First-principles data

PBEsol run on Ta5Ge in P2/m finished: atomic volume = 17 Å³ per atom